{"formula": "gas-phase dissociation V(NEtMe) → V + NEtMe", "xc": "ωB97M-V//ωB97X-D3(BJ)", "remark": "not checked against measurements; a ground state's spin is unsure", "bond dissociation energy (BDE) at 0 K [eV]": 2.75}